Calculations on Ta6Ti3ZrSi8 (P1) with DFT-r2SCAN yield a mean distance from Zr to its 12 nearest neighbours of 2.993 Å. Calculations on Sn2Sc3Zr3 (Fmmm) with DFT-r2SCAN yield a mean distance from Zr to its 12 nearest neighbours of 3.164 Å. Calculations on SnSc3Zr3Mg (Pm) with DFT-r2SCAN yield a mean distance from Zr to its 12 nearest neighbours of 3.181 Å and a mean distance from Sc to its 12 nearest neighbours of 3.187 Å.